Calculated properties

Calculations on trigonal TeAsI [P3m1] with r²SCAN+D3(BJ) yield an a-axis lattice constant of 4.043 Å, a unit cell dimension c of 6.760 Å, a volumetric mass density of 5.717 g cm⁻³, a nearest-neighbor distance averaged over all atoms of 2.877 Å and a mean bond length at the As site for 6-fold coordination of 2.919 Å.